Calculated properties

Ta2C (P-3m1), Hf migration by the vacancy mechanism, on Ta's site, paired with a vacancy of Ta
functional: r²SCAN
magnetic moment of the hafnium atom in the minimum-energy configuration: 0.16 μB
ground-state relaxation volume: 0.2 Å^3
shortest Hf–C interatomic distance in the most stable configuration: 2.25 Å